Computed values

compound & system & theory & remark & result \\
\hline
the reaction CH3I* → CH3* + I* on Si-terminated CoSi2(111) & - & RPBE//rev-vdW-DF2 & not checked against measurements & reaction energy with each species adsorbed separately -1.41 eV \\
clean (110) surface of InP & reaction Mg (adatom) + In (top layer) → Mg (top layer) + In (adatom) (an adatom's exchange into the top layer), in-plane supercell area 1.47 nm² & HSE06-D3(BJ)//r2SCAN+rVV10 & not checked against measurements & energy change of the reaction -0.72 eV \\
otherwise chlorine-terminated Si(001) 2x1 surface with rebonded SB-type steps & reaction CH3* + H* → CH4(g) (recombinative desorption) at two neighbouring rebonded atoms at a step's foot (Si-CH3 and Si-H), in-plane supercell area 4.73 nm² & RPBE//r2SCAN+rVV10 & not checked against measurements; a state with two lone dangling bonds may have a lower, spin-polarized form & E$_{rxn}$ to fully separated products 1.77 eV; energy of reaction to the adsorbed products (desorption not included) 1.94 eV; ΔE$_{des}$ of the gaseous product -0.17 eV \\
NH$_3$(a) + Br(a) → NH$_2$(a) + HBr(a) on NbSi$_2$(10-12) (Si-terminated) & - & optB88-vdW//rev-vdW-DF2 & not checked against measurements & reaction energy with each species adsorbed separately 0.90 eV \\
the reaction CHCHCHCHC* + O* → CHCHCCHC* + OH* on Co(0001) & - & optB88-vdW//rev-vdW-DF2 & not checked against measurements & reaction energy with each species adsorbed separately 0.43 eV \\
the reaction cyclo[C(CH2CH3)(SiCl3)CHCHCHCH]* → cyclo[C(CH2CH3)(SiCl2)CHCHCHCH]* + Cl* on Ni-terminated δ-Ni2Si(100) (axes b < a < c) & - & optB88-vdW//rev-vdW-DF2 & not checked against measurements & reaction energy with each species adsorbed separately -1.19 eV \\
SiBrCl_ads → SiBr_ads + Cl_ads on silicon-terminated Mo$_3$Si(110) & - & rev-vdW-DF2 & not checked against measurements & reaction energy with each species adsorbed separately 0.06 eV \\
amorphous TiO$_2$ with 4.1×10¹⁴ OH/cm² & reaction Ru(tmm)(CO)3 → Ru(tmm)(CO)2* + CO (Ru(tmm)(CO)3 = tricarbonyl(trimethylenemethane)ruthenium) at a full inhibitor layer of 3-hexyne (bound by hexyne + H* → C6H11*; 2.7 per nm²), less one molecule per cell,, in-plane cell area 1.46 nm² & HSE06-D3(BJ)//r2SCAN+rVV10 & not checked against measurements; one patch of a glass that a learned potential made; the separated products may be too high & overall energy change of reaction from isolated reactants to isolated products 0.62 eV \\
the reaction Ti(N(CH3)2)2(NH)Cl* → Ti(N(CH3)2)2Cl* + NH* on N/Ti-terminated TiN(100) & - & r2SCAN+rVV10//rev-vdW-DF2 & this method puts whole depositions too far uphill & reaction energy with each species adsorbed separately 2.28 eV \\
elementary step Ta(NH)I* → Ta(NH)* + I* on the N-terminated (10-11) surface of ε-phase TaN & - & r2SCAN+rVV10//rev-vdW-DF2 & this method puts whole depositions too far uphill & reaction energy with each species adsorbed separately 0.12 eV \\
Ru (0001), bare & reaction Ru(chd)(CO)3 → C9H7O3Ru* + H* (by C-H scission; Ru(chd)(CO)3 = tricarbonyl(1,3-cyclohexadiene)ruthenium) at a full inhibitor layer of 3-hexyne (bound by hexyne → C6H9* + ½ H2; 3.2 per nm²), in-plane cell area 1.57 nm² & rev-vdW-DF2//r2SCAN+rVV10 & not checked against measurements; a product has no bond to the surface, and might desorb; the inhibitors move aside, over an unknown barrier & reaction energy before product desorption, relative to the separated reactants 0.69 eV \\
amorphous WO$_3$ surface bearing 4.1 OH groups per square nanometer, a model of the native oxide on W metal & reaction Ru(cymene)(chd) → Ru(cymene)* + chd (Ru(cymene)(chd) = (1,3-cyclohexadiene)(p-cymene)ruthenium), in-plane cell area 1.46 nm² & r2SCAN+rVV10 & not checked against measurements; one patch of a glass that a learned potential made & overall energy change of reaction from isolated reactants to isolated products 0.14 eV \\
surface reaction MoO(NH$_2$)(ads) → Mo(NH)(OH)(ads) on Mo/N-terminated β-Mo$_2$N(001) & - & rev-vdW-DF2 & this method puts whole depositions too far uphill & reaction energy with each species adsorbed separately 0.60 eV \\
W (110), bare & reaction [C2H5S]* + HfCl4 → Cl* + [C2H5S]HfCl3* at a full inhibitor layer of diethyl sulfide (bound by Et2S → C2H5S* + C2H5*; 2.7 per nm²), in-plane cell area 1.48 nm² & r2SCAN+rVV10 & not checked against measurements & reaction energy before product desorption, relative to the separated reactants -0.68 eV \\
the reaction H2* → 2 H* on Mo(110) precovered with 10.7 H per nm² & 1.12 nm² cell & rev-vdW-DF2 & not checked against measurements; it may split as it lands & reaction energy with each species adsorbed separately -1.10 eV \\
bare Ir(111) facet & reaction MoO2Cl* → MoO2* + Cl* (further dissociation; following MoO2Cl2 → MoO2Cl* + Cl*; the grafted Mo is bonded to three Ir of the surface), in-plane supercell area 1.02 nm² & RPBE//r2SCAN+rVV10 & not checked against measurements & energy change of the reaction 0.57 eV; ΔE$_r$ to the product at the lowest-energy site found 0.53 eV \\
amorphous SiO$_2$ with 4.1×10¹⁴ OH/cm² & reaction [C2H3O2]* + CoCp2 → C5H5* + [C2H3O2]Co(C5H5) (CoCp2 = bis(cyclopentadienyl)cobalt) at a full inhibitor layer of acetic acid (bound by AcOH + OH* → C2H3O2* + H2O; 3.4 per nm²), in-plane cell area 1.45 nm² & optB88-vdW//r2SCAN+rVV10 & not checked against measurements; one patch of a glass that a learned potential made; the slab has a lower form & reaction energy before product desorption, relative to the separated reactants 0.54 eV; overall energy change of reaction from isolated reactants to isolated products 1.21 eV \\
cyclo[CCHCHCHCH] ligand loss from Rh(cyclo[CCHCHCHCH])(CO)$_2$* to give Rh(CO)$_2$* and cyclo[CCHCHCHCH]* on Al/Rh-terminated RhAl(110) & - & RPBE//rev-vdW-DF2 & this method puts whole depositions too far uphill & reaction energy with each species adsorbed separately -0.09 eV \\
otherwise bare Si$_{0.25}$Ge$_{0.75}$(001)-2×1 surface, biaxially strained by −3.0% to match the in-plane lattice of Si & reaction Cl* + H* → HCl(g) (recombinative desorption) at the two atoms of one dimer (Si-Cl and Si-H), in-plane supercell area 2.36 nm² & r2SCAN+rVV10 & not checked against measurements; one random arrangement of the alloy & E$_{rxn}$ to fully separated products 2.85 eV; energy of reaction to the adsorbed products (desorption not included) 2.42 eV; ΔE$_{des}$ of the gaseous product 0.43 eV \\
rearrangement of Hf(NH)I* into Hf(HI)N* on the Hf/N termination of HfN(100) & - & rev-vdW-DF2 & this method puts whole depositions too far uphill; the program warned about an electronic state & reaction energy with each species adsorbed separately 3.08 eV \\
β-Si$_3$N$_4$(0001) terminated with 6.0 NH$_2$/nm² and 6.0 NH/nm² & etch step (*N)SiF3 + PF5(g) → *N(PF4) + SiF4(g) (PF5 breaking the last Si-N back bond; once the site has reacted with 2 HF; the site also has a dative bond), 1.50 nm² slab cell & HSE06-D3(BJ)//r2SCAN+rVV10 & not checked against measurements; other bonds change too; the reference surface relaxed to a lower form & ΔE$_r$ from isolated reactants to desorbed products 0.00 eV \\
surface step SiH$_2$OC(CH$_3$)(CHC(CH$_3$)(O))* → SiHOC(CH$_3$)(CHC(CH$_3$)(O))* + H* on the Si-terminated NiSi$_2$(111) surface & - & rev-vdW-DF2 & not checked against measurements & reaction energy with each species adsorbed separately -0.16 eV \\
otherwise clean Si(001)-2×1 & reaction F* + H* → HF(g) (recombinative desorption) at the two atoms of one dimer (Si-F and Ge-H), A$_{cell}$ = 2.36 nm² & RPBE//r2SCAN+rVV10 & not checked against measurements & energy of the separated products relative to the initial state 2.03 eV; reaction energy (to the adsorbed products, before desorption) 2.03 eV; energy required to desorb the gaseous product 0.01 eV \\
loss of one F atom from adsorbed SiF2I2 to the surface, forming SiFI2* and F*, on Si-terminated WSi2(112) in the tetragonal phase & - & r2SCAN+rVV10//rev-vdW-DF2 & not checked against measurements; the surface itself rearranges & reaction energy with each species adsorbed separately -1.59 eV \\
decomposition of surface-bound SiHCl$_3$ to SiHCl$_2$* and Cl* on Ru/Si-terminated CsCl-type RuSi (110) & - & rev-vdW-DF2 & not checked against measurements & reaction energy with each species adsorbed separately -1.06 eV \\
the reaction SiCl2OCH(CH3)2* → SiClOCH(CH3)2* + Cl* on Si-terminated C49-TiSi2(021) (axes a < c < b) & - & rev-vdW-DF2 & not checked against measurements & reaction energy with each species adsorbed separately -0.42 eV \\
MoOCl$_4$_ads → MoOCl$_3$_ads + Cl_ads on silicon-terminated Mo$_5$Si$_3$(110) & - & r2SCAN+rVV10//rev-vdW-DF2 & this method puts whole depositions too far uphill; a bond is so stretched that an adsorbate may be little more than its pieces & reaction energy with each species adsorbed separately -1.21 eV \\
reaction Rh(acac)(cod)* → Rh(cod)* + acac* on Rh(111) & acac: acetylacetonate, cod: 1,5-cyclooctadiene & rev-vdW-DF2 & this method puts whole depositions too far uphill & reaction energy with each species adsorbed separately 0.01 eV \\
bare Pt(111) & reaction BuPO3H2 → C4H10O3P* + H* (by C-H scission; BuPO3H2 = butylphosphonic acid), 1.07 nm² cell & RPBE//r2SCAN+rVV10 & not checked against measurements; its electronic state is in doubt & reaction energy before product desorption, relative to the separated reactants 0.73 eV \\
reaction NiCp(NO)* → Ni(Cp)* + NO* on Ni/Si-terminated NiSi(111) & - & r2SCAN+rVV10//rev-vdW-DF2 & this method puts whole depositions too far uphill & reaction energy with each species adsorbed separately -1.04 eV \\
reaction Al(EtCp)Cl* → Al(EtCp)* + Cl* on Al/Co-terminated CoAl(110) & - & optB88-vdW//rev-vdW-DF2 & this method puts whole depositions too far uphill & reaction energy with each species adsorbed separately 0.11 eV \\
clean (10-10) surface of GaN & reaction Be (adatom) + Ga (top layer) → Be (top layer) + Ga (adatom) (an adatom's exchange into the top layer), in-plane supercell area 1.32 nm² & r2SCAN+rVV10 & not checked against measurements & energy change of the reaction -1.86 eV \\